spinel NiIn2O4 by PBEsol → DOS within ~0.4 eV of EF 0.448 states/eV per atom, degree of spin polarisation around EF -99.00 %, maximum local spin moment 1.557 μ_B
orthorhombic PVO4 in Cmmm, no. 65, +2.4% biaxial strain parallel to (001), zero out-of-plane strain by r2SCAN → total magnetic moment per atom 0.00 μB/atom
WMo3S8 in Imm2, -0.5% biaxial strain in the (010) plane by vdW-DF-C09 (remark: doubtful) → me* 0.56 m0
orthorhombic BN in Fmm2, no. 42, under an applied pressure of 3 GPa by rev-vdW-DF2 → lattice parameter along the a axis 2.507 Å, lattice parameter b 6.178 Å, unit cell dimension c 4.330 Å, volumetric mass density 2.457 g/cm3, average nearest-neighbor distance ⟨dNN⟩ 1.445 Å, d_min(N–first shell) 1.445 Å [experimental value: BN (cubic, F-43m) at ambient pressure: density = 3.48 g/cm³ (theoretical full density)]
hexagonal Sc2Zn2CP2 in P-6m2, no. 187, ε_biax = -1.2% in the (0001) plane by PW91 (remark: doubtful: it includes the strain energy of another functional's geometry) → energy relative to the unstrained structure 2.945 meV/atom
A15 V3Si in Pm-3n, no. 223, ε_biax = +2% in the (001) plane by PBEsol → volumetric mass density 5.852 g/cm3, average nearest-neighbor distance ⟨dNN⟩ 2.369 Å, d_min(Si–first shell) 2.586 Å, longest Si–neighbour distance in the first coordination sphere 2.637 Å, out-of-plane strain ε⊥ for the (001) orientation -1.931 % [experimental value: unstrained V3Si (Cr3Si type, Pm-3n): density = 5.69 g/cm³]
monoclinic TiSiC2 in Cm, no. 8, ε_biax = +2.4% in the (001) plane by B3LYP+D3(BJ) → computed direct band gap 2.124 eV
Cu2TlSe2O10 in C2/m, -1.5% biaxial strain in the (001) plane by PBE+U → total magnetic moment per atom 0.07 μB/atom